Task: estimate the r²SCAN+rVV10 result for Fe substituting for V in MgVO3 [Cmcm] (1 in 8).
Answer: substitution energy 4.03 eV

Q: What does PET-OMat-S (machine-learned potential) give for a substitutional zinc impurity at the manganese site in Ge2MnZr [P4/nmm, no. 129] (1 of 8 replaced)?
A: The substitution energy is 0.55 eV.

Task: estimate the DFT-r2SCAN result for a substitutional chromium impurity at the vanadium site in Pt2S6V [P-3m1, no. 164] (1 of 4 replaced) (remark: doubtful: it includes the strain energy of another functional's geometry).
Answer: substitution energy 0.55 eV

Task: estimate the DFT-PBEsol result for a substitutional germanium impurity at the gallium site in AgCd2GaSe4 [Pm, no. 6] (1 of 4 replaced).
Answer: substitution energy 0.87 eV

Task: estimate the DFT-PBEsol result for a substitutional cadmium impurity at the indium site in Al4InP3Sb2 [R3m, no. 160] (1 of 4 replaced).
Answer: substitution energy 0.31 eV

Task: estimate the BLYP result for a substitutional scandium impurity at the strontium site in As2Cu2LaSr [P-3m1, no. 164] (1 of 4 replaced) (remark: doubtful: it includes the strain energy of another functional's geometry).
Answer: substitution energy 1.50 eV

Q: What does MACE-MPA-0 (machine-learned potential) give for a substitutional zinc impurity at the indium site in CInY2Zr [P4/mmm, no. 123] (1 of 6 replaced)?
A: The substitution energy is 1.18 eV.

Q: What does DFT-r2SCAN give for a substitutional phosphorus impurity at the arsenic site in As3Ir [Im-3, no. 204] (1 of 24 replaced)?
A: The substitution energy is -0.18 eV.

Task: estimate the rVV10 result for a substitutional sulfur impurity at the iodine site in CaI6Mn2 [P-31m, no. 162] (1 of 18 replaced).
Answer: substitution energy 0.86 eV

Task: estimate the DFT-PBEsol result for a substitutional tin impurity at the antimony site (site 1 of 2) in BiCa8Sb5 [I-4, no. 82] (1 of 10 replaced).
Answer: substitution energy 1.14 eV

Q: What does HSE06+D3(BJ) give for a substitutional niobium impurity at the hafnium site (next to 6 Te) in Hf2SeTe5Zr [P3m1, no. 156] (1 of 8 replaced) (remark: doubtful: it includes the strain energy of another functional's geometry)?
A: The substitution energy is 1.82 eV.

Q: What does DFT-r2SCAN give for Al substituting for Hg (site 2 of 2) in Hg2GeTe4 [I-4] (1 in 10) (remark: doubtful)?
A: The substitution energy is -0.57 eV.

Task: estimate the DFT-HSE06 result for a substitutional silver impurity at the copper site in CuPdSn4 [Fmmm, no. 69] (1 of 4 replaced).
Answer: substitution energy -0.03 eV

Task: estimate the DFT-HSE06 result for a substitutional manganese impurity at the nickel site in NiRu2Sc3 [P4/mmm, no. 123] (1 of 4 replaced) (remark: doubtful: it includes the strain energy of another functional's geometry).
Answer: substitution energy 1.03 eV

Task: estimate the r²SCAN+rVV10 result for Ru substituting for Rh (5-fold site) in HfRh6Si4 [P-6m2] (1 in 18).
Answer: substitution energy 0.58 eV

Q: What does DFT-r2SCAN give for a substitutional platinum impurity at the cobalt site in CoNiSb2Zr2 [Fdd2, no. 43] (1 of 4 replaced)?
A: The substitution energy is -0.29 eV.

Q: What does DFT-r2SCAN give for a substitutional antimony impurity at the chromium site in CrPPt5 [P4/mmm, no. 123] (1 of 4 replaced)?
A: The substitution energy is 0.80 eV.

Task: estimate the SevenNet-0+D3(BJ) (machine-learned potential) result for a substitutional phosphorus impurity at the sulfur site (next to 2 Hg and 4 Mg) in ordered Mg0.75Hg0.25S [Cmmm, no. 65] (1 of 16 replaced).
Answer: substitution energy 1.89 eV

Task: estimate the DFT-HSE06 result for a substitutional sulfur impurity at the bromine site (site 1 of 2) in AgBr6Na2Sb [R3, no. 146] (1 of 24 replaced) (remark: doubtful: it includes the strain energy of another functional's geometry).
Answer: substitution energy 2.14 eV

Task: estimate the BLYP result for a substitutional chlorine impurity at the tellurium site (site 1 of 2) in Cd7S2Se3Te2 [Cm, no. 8] (1 of 6 replaced) (remark: doubtful: it includes the strain energy of another functional's geometry).
Answer: substitution energy -0.71 eV

Q: What does DFT-HSE06 give for Ba substituting for Ti in Ti3Sn [Pm-3m] (1 in 24)?
A: The substitution energy is 3.37 eV.

Task: estimate the DFT-HSE06 result for a substitutional palladium impurity at the copper site in AsCuZr4 [P4/mcc, no. 124] (1 of 4 replaced) (remark: doubtful: it includes the strain energy of another functional's geometry).
Answer: substitution energy -1.35 eV

Q: What does DFT-r2SCAN give for a substitutional cadmium impurity at the thallium site in InNa2S4Tl [P2/m, no. 10] (1 of 4 replaced)?
A: The substitution energy is -0.07 eV.

Task: estimate the DFT-HSE06 result for a substitutional sulfur impurity at the nitrogen site (next to 3 Al and 1 Ga) in Al3GaN2P2 [Cm, no. 8] (1 of 8 replaced) (remark: doubtful: it includes the strain energy of another functional's geometry).
Answer: substitution energy 0.13 eV